Calculated properties

According to harmonic transition-state theory on RPBE//rev-vdW-DF2, the reaction CH2CNHCH2* → CH2CNHCH* + H* on Ru(0001) has a lg(k_fwd/s⁻¹) at 200 °C of 8.4, a lg(k_fwd/s⁻¹) at 300 °C of 9.2, a lg(k_fwd/s⁻¹) at 400 °C of 9.8 and a log10 of the site-normalized backward rate constant in s⁻¹ at unit coverages, 300 °C of 7.6.